| crystal | symmetry | case | theory | remark | result |
|---|---|---|---|---|---|
| monoclinic MoWS₂Te₂ | No. 6 | - | r2SCAN+rVV10 | - | reciprocal of the direction-averaged inverse hole effective mass 0.883 m0; median optical transition energy E_med 3.666 eV |
| tetragonal AgBS₂ | No. 122 | - | DFT (PBEsol) | - | reciprocal of the direction-averaged inverse hole effective mass 0.704 m0; Hill-averaged shear modulus GH 21.50 GPa; Hill-averaged Young's modulus 60.40 GPa; elastic constant C11 154.1 GPa; elastic constant C12 92.41 GPa; elastic constant C13 88.19 GPa |
| monoclinic GaCl | No. 12 | 2D form, 3 layers | DFT-LDA | - | reciprocal of the direction-averaged inverse hole effective mass 0.097 m0 |
| Sr2LaTaO6 | C2/m | - | DFT-LDA | - | reciprocal of the direction-averaged inverse hole effective mass 3.222 m0 |
| ZrSn2S5Se | Cm | - | HISS | doubtful | reciprocal of the direction-averaged inverse hole effective mass 0.428 m0 |
| Ba4Bi2S | C2/m | - | r2SCAN+SOC | doubtful | reciprocal of the direction-averaged inverse hole effective mass 0.356 m0 |
| trigonal SnPb₂STe₂ | No. 156 | - | HSE06 hybrid DFT | doubtful | reciprocal of the direction-averaged inverse hole effective mass 0.175 m0 |
| orthorhombic Cd₂TlRbK₂Si₂S₈ | No. 16 | - | DFT (PBEsol) | - | reciprocal of the direction-averaged inverse hole effective mass 1.817 m0; Γ-point frequency of the computational cell's topmost phonon branch 496.1 1/cm |
| monoclinic PtSn₂S₅Se | No. 8 | - | DFT (PBEsol) | - | reciprocal of the direction-averaged inverse hole effective mass 0.636 m0 |
| CsAlSe2 | C2/c | - | DFT (PBEsol) | - | reciprocal of the direction-averaged inverse hole effective mass 1.336 m0; Hill-averaged shear modulus GH 7.46 GPa; Hill-averaged Young's modulus 19.17 GPa; ν_VRH 0.284; longitudinal sound velocity vl (polycrystalline) 2.495 km/s |
| HfZr3O8 | P422 | - | DFT (PBEsol) | doubtful | reciprocal of the direction-averaged inverse hole effective mass 1.612 m0 |
| W2Mo3S6Se4 | Cm | sheet, 1 layer | GLLB-SC | - | reciprocal of the direction-averaged inverse hole effective mass 0.507 m0 |
| WMoSe2Te2 | Cm | - | optB88-vdW | - | reciprocal of the direction-averaged inverse hole effective mass 1.597 m0 |
| monoclinic Bi₂MnMgS₄Br₂ | No. 12 | - | DFT (PBEsol) | not the ground state | reciprocal of the direction-averaged inverse hole effective mass 0.720 m0; Hill-averaged shear modulus GH 25.77 GPa; Hill-averaged Young's modulus 65.05 GPa; maximum atom-resolved spin moment 4.233 μB; ν_VRH 0.262; longitudinal sound velocity vl (polycrystalline) 3.736 km/s |
| monoclinic AgTeI | No. 12 | - | DFT (PBEsol) | doubtful | reciprocal of the direction-averaged inverse hole effective mass 1.028 m0 |
| monoclinic SnZn₃Si₂O₉ | No. 5 | - | r2SCAN meta-GGA | doubtful | reciprocal of the direction-averaged inverse hole effective mass 1.987 m0 |
| tetragonal AgNa₂Cl₃ | No. 139 | - | LAK | - | reciprocal of the direction-averaged inverse hole effective mass 0.813 m0 |
| InAlBP3 | Pmn21 | - | DFT-LDA | - | reciprocal of the direction-averaged inverse hole effective mass 0.284 m0 |
| trigonal NiPt₂Ti₃Si₃ | No. 156 | - | MS-PBEl | - | reciprocal of the direction-averaged inverse hole effective mass 2.117 m0 |
| tetragonal MoCu₂Se₄ | No. 111 | - | r2SCAN+rVV10 | - | reciprocal of the direction-averaged inverse hole effective mass 1.161 m0 |
| orthorhombic B₄P₃N | No. 44 | - | r2SCAN+rVV10 | - | reciprocal of the direction-averaged inverse hole effective mass 0.340 m0 |
| monoclinic Sr₂SO₅ | No. 5 | - | DFT (PBEsol) | - | reciprocal of the direction-averaged inverse hole effective mass 1.565 m0; Hill-averaged shear modulus GH 12.28 GPa; Hill-averaged Young's modulus 34.49 GPa; Γ-point frequency of the computational cell's topmost phonon branch 887.1 1/cm; ν_VRH 0.404; longitudinal sound velocity vl (polycrystalline) 4.408 km/s |
| O3-NiO₂ | - | 2D form, 3 layers | r2SCAN+D3(BJ) | doubtful: two programs disagree under rVV10 | reciprocal of the direction-averaged inverse hole effective mass 2.905 m0 |
| monoclinic In₂RbCsO₂ | No. 8 | - | TASK | - | reciprocal of the direction-averaged inverse hole effective mass 1.434 m0 |
| rhombohedral Zn₃MgC₄N₈ | No. 166 | - | mBJ | - | reciprocal of the direction-averaged inverse hole effective mass 0.808 m0 |
| tetragonal Rb₃CsTe₂Cl₈Br₄ | No. 115 | - | r2SCAN meta-GGA | - | reciprocal of the direction-averaged inverse hole effective mass 1.358 m0; energy of mixing ΔE_mix (reference states: Cs₂TeCl₄Br₂ and Rb₂TeCl₄Br₂, both in space group I4/mmm) 0.894 meV per atom |
| orthorhombic HgZn₃S₃Se | No. 38 | - | DFT (PBEsol) | - | reciprocal of the direction-averaged inverse hole effective mass 0.247 m0 |
| monoclinic In₂CaSr₂As₄ | No. 12 | - | DFT (PBEsol) | doubtful: the gap is so narrow that the bands may be inverted | reciprocal of the direction-averaged inverse hole effective mass 0.169 m0 |
| rhombohedral Te₂As₂Se | No. 166 | - | r2SCAN+D3(BJ) | doubtful | reciprocal of the direction-averaged inverse hole effective mass 0.249 m0 |
| orthorhombic TaLaN₂O | No. 69 | - | DFT (PBEsol) | - | reciprocal of the direction-averaged inverse hole effective mass 0.296 m0; median optical transition energy E_med 3.779 eV |
| MgCdZn2Se4 | Cm | - | r2SCAN+D3(BJ)-ATM | - | reciprocal of the direction-averaged inverse hole effective mass 0.351 m0 |
| trigonal VBaAsO₆ | No. 149 | - | DFT (PBEsol) | - | reciprocal of the direction-averaged inverse hole effective mass 1.946 m0; Hill-averaged shear modulus GH 41.15 GPa; Hill-averaged Young's modulus 109.5 GPa; elastic constant C11 220.1 GPa; elastic constant C12 116.5 GPa |